Calculations on Cd₂Zn₂SSe₂Te [Amm2] with hybrid DFT (HSE06) yield a unit-cell parameter a of 4.201 angstrom, a b-axis lattice constant of 8.397 angstrom, a unit-cell edge length c of 12.04 angstrom, a theoretical density of 5.266 g/cm³ and an average nearest-neighbour interatomic distance of 2.506 angstrom.
With DFT (r2SCAN), we obtain for MnCoFe [Pnma] (ε_[010] = +1%, uniaxial) a unit-cell parameter a of 4.235 angstrom, a b-axis lattice constant of 3.903 angstrom, a unit-cell edge length c of 7.306 angstrom, a theoretical density of 9.336 g/cm³, an average nearest-neighbour interatomic distance of 2.402 angstrom and a smallest first-neighbour distance of iron of 2.397 angstrom.